First-principles data

## elementary step Al(CH₃)₃Br* + TiBr₃* → Al(CH₃)₂Br* + Ti(CH₃)Br₃* on Al-terminated Al₃Ti(110)
harmonic transition-state theory on optB88-vdW//rev-vdW-DF2 results
remark: the same calculation in rev-vdW-DF2 missed its lab check on barriers; the program warned about an electronic state; close to its periodic image, so may depend on the cell's size; the saddle is only one stage's, and another may be higher; DFT didn't follow the whole path
log10 of the site-normalized forward rate constant in s⁻¹ at unit coverages, 200 °C: 10.0
log10 of the site-normalized forward rate constant in s⁻¹ at unit coverages, 300 °C: 10.3
log10 of the site-normalized forward rate constant in s⁻¹ at unit coverages, 400 °C: 10.5

## amorphous HfO₂ surface bearing 6.7 OH groups per nm², reaction [C6H13S]* + Hf(NMe2)4 → NMe2* + [C6H13S]Hf(NMe2)3 (Hf(NMe2)4 = tetrakis(dimethylamido)hafnium) at a full inhibitor layer of hexanethiol (bound by HexSH + OH* → C6H13S* + H2O; 4.2 per nm²), lateral cell area 1.19 nm², under 10 Pa of gas
transition-state theory on HSE06-D3(BJ)//r2SCAN+rVV10 results
remark: not checked against measurements; from a constrained structure, not a true saddle; in the adsorbed product the ligand only bridges to the surface; one patch of a glass that a learned potential made; the constraint may raise the top; the products lie above the transition state; the separated products may be too high; with estimated vibrations
common logarithm of the net per-site reaction rate in s⁻¹ at 150 °C, competition from other reactions ignored: -26.0
common logarithm of the net per-site reaction rate in s⁻¹ at 250 °C, competition from other reactions ignored: -22.5
common logarithm of the net per-site reaction rate in s⁻¹ at 350 °C, competition from other reactions ignored: -20.2

## InGaZnO₄ in the amorphous state, O atom (bonded to 2 Ga and 2 Zn; 2.44 Å from the defect) at interstitial H (charge -1; as H on metal; nearest metals Zn at 1.7 Å, Ga at 1.8 Å, Zn at 2.7 Å, Ga at 2.9 Å and Zn at 3.0 Å)
HSE06 on r2SCAN geometries results
remark: such values missed their lab check; a learned potential made the glass; usually not the lowest form at this charge; the sign means little, as η is near 1
¹⁷O QCC (C_Q): -2.88 MHz

## O vacancy with added H near the amorphous Al₂O₃/amorphous InGaZnO₄ interface, 0.7 Å into the a-InGaZnO₄ from interface 2
TASK results
remark: one site in one model; shallow levels aren't counted; the passivant doesn't stay bonded at the defect
preferred charge state for a Fermi level at the valence band top of amorphous InGaZnO₄: 3 e
stable charge q with the Fermi energy at the amorphous InGaZnO₄ conduction-band edge: 1 e

## H₃PO₄-facilitated water attack on cluster-modeled SiO₂ (Si(OH)F₂-OSi(OH)₃) with Si-O bond rupture in an aqueous medium, 3 additional explicit water molecules, 1 M etchant, associative mechanism
LC-ωPBE-D3(BJ)/SMD//B3LYP-D4 results
remark: this method missed its lab check
ΔG‡ of TS4 (Si–O bond scission) measured from the separated reactants at 25 °C: 57.7 kJ mol⁻¹
ΔG of the product complex vs. separated reactants (25 °C): 17.9 kJ mol⁻¹

## polar orthorhombic (Pca21) ZrO₂ with In on 3.12% of the cation sites and Nb on 3.12% of the cation sites, unstressed, one Zr₃₀InNbO₆₄ SQS, uniform polarization inversion, SA-type oxygen displacement across the cation planes, Pbcm structure on the path
DFT-PBEsol results
remark: not checked against measurements
ferroelectric switching energy barrier: 133.1 meV per formula unit
energy difference between the reversed and initial states at fixed dopant positions: 0.0 meV per formula unit
spontaneous polarization Ps (half the switched charge along c): 66.5 μC cm⁻²

## a free-standing (001) film of 6 cation layers cut from polar orthorhombic (Pca21) ZrO2, polar axis c, 1×2 cell, with 2 × (OH⁻ added on the positive face and H⁺ added on the negative face), doped with 1 Ge for Zr per 53 Å² cell, dopants in the outermost cation layer at the polarization's negative face
LDA on r2SCAN+rVV10 geometries results
remark: not checked against measurements
solution energy E_sol of Ge from rutile-type GeO₂, with release of monoclinic ZrO₂: -0.668 eV per Ge

## BPSG dielectric containing three boron and two phosphorus atoms per 14 silicon atoms (represented by Si₂₈B₆P₄O₇₅), one HCl molecule, deepest energy well in a single cell, centered 3.07 Å from the closest atom of the undisturbed matrix, with a closest contact of 1.88 Å between H and O
PBE0-D3(BJ) on r2SCAN+rVV10 geometries results
remark: not checked against measurements; the glass is a bond-switching model; for the intact gas, which may also react with the glass
incorporation energy relative to the isolated gas species (negative if bound): -0.40 eV

## pristine Ru(0001), surface Ru atom (bonded to 9 Ru, and to 2 C of the adsorbate; 0.1 Å below the adsorbate-free surface's top heavy atom; one of 3 alike) beside the adsorbed product of the step C5H5* → C5H4* + H* (earlier: Cp is adsorbed alone), surface concentration Γ = 0.99 nm⁻²
r2SCAN ΔSCF on r2SCAN+rVV10 geometries results
remark: its lab check passed, but had no case like this; the product may have lower forms
binding energy of the Ru 3d5/2 photoemission line (zero at the Fermi level, calibrated using one measured line): 279.79 eV
Ru 3d5/2 core-level shift with respect to the substrate line: -0.21 eV
initial-state Ru 3d5/2 chemical shift referenced to the substrate signal: -0.19 eV
relaxation contribution to the Ru 3d5/2 chemical shift with respect to the substrate peak: -0.02 eV

## Σ89 (994)[1-10] symmetric tilt grain boundary in bcc W
DFT-PBEsol results
remark: not checked against measurements
work of separation, W_sep: 4.96 J/m²

## vacuum-separated ZrO₂ (111) slab containing 5 cation planes and constructed from the non-centrosymmetric orthorhombic structure (space group Pca2_1), polarization along c, HF adsorbed on both sides, 1 per side per 46 Å² surface cell
one-shot HSE06 on r2SCAN+rVV10 orbitals and geometries results
remark: not checked against measurements; it may have no barrier to the lower form; sensitive to the arrangement of H; only metastable; the k-mesh can miss a band edge
electron affinity E_vac − EC (bulk EC, surface with positive bound polarization charge): 2.22 eV
bulk-referenced electron affinity (negative polarization face): 3.70 eV

## amorphous In-Ga-Zn-O (In:Ga:Zn = 5:1:6), In atom (bonded to 5 O at 2.08 to 2.29 Å) (the higher in coupling of 2 such), quenched sample no. 1, free of defects
r2SCAN with semicore states results
remark: such values missed their lab check, which had only other elements; a learned potential made the glass
¹¹⁵In quadrupolar coupling constant C_Q: 357 MHz

## SiO₂(101) (α-cristobalite, single SiOH: 4.9 nm⁻²), C atom (in C3H9O3Si; bonded to 3 H and Si; one of 2 alike) of the adsorbed product of the step O-SiMe3* + O3 → O-SiMe2(OOOMe)* (earlier: SiMe3(NMe2) binds at O-H and loses NMe2 as HNMe2), surface concentration Γ = 0.61 nm⁻²
HSE06 ΔSCF on r2SCAN+rVV10 geometries results
remark: not checked against measurements; the product may have lower forms
EB(C 1s) − EB(C 1s of C bonded to 3 H and one Si in SiMe3(NMe2) gas): 0.18 eV

## TiReSi (P6̄2m), crystal structure from r2SCAN
r2SCAN + Boltzmann transport with a constant mean free path results
remark: this method missed its lab check; so anisotropic that a polycrystal's value can lie far from the mean
ordinary RH at 295 K (H ∥ a, low-field limit, negative if electron-like): 13.3 ×10⁻¹⁰ m³/C
ordinary Hall resistivity per unit field ρH/B at 295 K for weak B along c (negative for electron-like conduction): 23.0 ×10⁻¹⁰ m³/C
295 K ordinary Hall coeff. (low field, avg. over directions, − for electrons, + for holes): 16.6 ×10⁻¹⁰ m³/C

## gaseous C6H2F3 (SMILES Fc1[c]cc(F)c(F)c1)
ωB97M-V//ωB97X-D3(BJ) results
remark: not checked against measurements
adiabatic IP: 9.16 eV

## RhAl (Pm3̄m), chlorine atoms randomly occupying rhodium lattice sites, 2.8 defects per 100 lattice sites, i.e. 6% of the Rh sublattice, static lattice, directionally averaged
r2SCAN + Kubo-Greenwood on PBEsol geometries results
remark: not checked against measurements; many defects may have changed form on relaxing
ρ0: 146 micro-ohm cm
residual resistivity per unit defect concentration: 52 μΩ cm per % of sites

## the reaction Ti(cyclo[CCHCHCHCH])* → Ti* + cyclo[CCHCHCHCH]* on Si-terminated C54-TiSi2(111)
RPBE//rev-vdW-DF2 results
activation energy from the adsorbed reactant: 1.99 eV

## [Ru(OH)₄(H₂O)₂] species in an aqueous medium, octahedral, spin multiplicity 3
B3LYP-D4/C-PCM with no outer waters results
largest harmonic wavenumber: 3803 1/cm

## the reaction CH2NH* → CHNH* + H* on Si-terminated NbSi2(10-12)
rev-vdW-DF2 results
remark: this method missed its lab check
activation energy from the adsorbed reactant: 0.65 eV
transition-state energy relative to the gas-phase reactant: -1.27 eV

## interfacial Cu in the Rh(111)/N-TiN(111) coincidence interface (N-terminated TiN), 1.00 nm² of interface per solute atom, surface cell ratio 16:13, relative rotation 13.9°, residual TiN strain -0.4% / -0.4%
DFT-PBEsol results
remark: the same calculation in r2SCAN missed its lab check; an idealized interface, with no sites tried inside the TiN
change in ideal work of separation per segregant atom, Rice-Wang thermodynamic model, segregant on the Rh fracture surface (negative if embrittling): 0.04 eV

## reaction Ir(CH2CHCHCH2)Cp(g) + 9 (CH3)2NNH2(g) → Ir(s) + 9 CH3NCH2(g) + 9 HCN(g) + 29/2 H2(g)
rev-vdW-DF2 results
remark: this method missed its lab check, putting depositions too far uphill
ΔEel for the reaction: 14.93 eV
free energy change of the reaction at 200 °C, 1 bar of each gas: -4.98 eV
free energy change of the reaction at 300 °C, 1 bar of each gas: -8.25 eV
free energy change of the reaction at 400 °C, 1 bar of each gas: -11.57 eV

## a single Ir adatom on β-Si3N4(10-10) with 4.5 NH2 and 4.5 NH per nm², unreacted with the surface
rev-vdW-DF2 results
remark: the same calculation in r2SCAN+rVV10 missed its lab check; an atom lies within the surface; rests on an intact structure that is metastable against reacting with the surface
binding energy relative to the free atom (positive = bound): 2.71 eV

## bcc Mo(110) / Al-terminated θ-CuAl2(110) junction, bottom layer named first, 15:5 surface-cell coincidence, residual strain ≤ 2.8%, close-packed rows at 2° to those of the preceding crystal
DFT-r2SCAN results
remark: an idealized interface
interfacial layer separation between the bottom Mo and the top CuAl₂: 2.08 Å
closest Mo–Al contact across the lower Mo/upper CuAl₂ interface: 2.58 Å
closest Mo–Cu contact across the lower Mo/upper CuAl₂ interface: 2.61 Å

## gas-phase reaction [GaH2I]2 → 2 GaH2I
CCSD(T)//PBE0-D3(BJ) results
remark: not checked against measurements
298 K dissociation enthalpy: 94.4 kJ mol⁻¹

## Cu (Fm3̄m), Cu-site Ir at the (111) ISF
RPBE on r2SCAN geometries results
remark: not checked against measurements
segregation energy at the site closest to the fault plane (negative = bound): 0.023 eV
E_seg at the most stable site near the fault, negative for binding: -0.010 eV

## Σ51 (772)[1-10] symmetric tilt grain boundary in bcc Ta
DFT-r2SCAN results
remark: not checked against measurements; may depend on the cell's size
work of separation, W_sep: 4.27 J/m²

## gaseous IrS3, name: iridium trisulfide
ωB97M-V//ωB97X-D3(BJ) results
remark: spin-contaminated; lacks the spin-orbit correction
cation relaxation energy (E_rearranged − E_neutral geometry): -0.06 eV

## ionizing collision of an electron with a free TiFCl₂ molecule producing TiCl₂ + F⁺ + 2e
ωB97M-V//ωB97X-D3(BJ) results
remark: not checked against measurements
minimum energy thermochemically required for the reaction at 0 K: 23.41 eV

## reaction Mo(C6H6)* → Mo(cyclo[CCHCHCHCHCH])* + H* on Si-terminated Mo3Si(110)
optB88-vdW//rev-vdW-DF2 results
remark: this method puts whole depositions too far uphill
ΔE of reaction with adsorbates at infinite separation: 0.63 eV

## binding of neutral C₆H₅NO₂ to [TaO(OH)₃(H₂O)₂] in water yielding [TaO(C₆H₄NO₂)(OH)₂(H₂O)] and 2 H₂O, ligand, in any protonation state: picolinate
ωB97M-V/SMD//B3LYP-D4 with 12 explicit outer waters results
remark: not checked against measurements, and ωB97M-V/SMD's mean absolute error on binding constants is 1.8 log units
log Keq at 25 °C: 5.9
standard Gibbs free energy of reaction at 25 °C: -33.8 kJ mol⁻¹

## rutile TiO2 with 2 Al for Ti and 1 O vacancy in 8 formula units, lowest arrangement found, (110) film clamped to the lattice of SnO2, space group P1, the ideal rutile cell's axes a ≤ b
r2SCAN+rVV10 results
remark: not checked against measurements; the cell is polar, so this may be a frozen ferroelectric's response; undoped rutile TiO2 comes out much too soft; includes local shifts around the defects
ionic polarisation (point-charge model, formal valences): 11.2 μC cm⁻²

## CH₃CH₂CH₂(ads) → CH₃CH₂CH(ads) + H(ads) on Si-terminated NiSi₂(111)
harmonic transition-state theory on RPBE//rev-vdW-DF2 results
log₁₀ of the forward rate constant kf (s⁻¹) at 200 °C: -7.4
log₁₀ of the forward rate constant kf (s⁻¹) at 300 °C: -4.0
log₁₀ of the forward rate constant kf (s⁻¹) at 400 °C: -1.5
log10(k_rev/s⁻¹) at 300 °C, per site at unit coverages: 6.2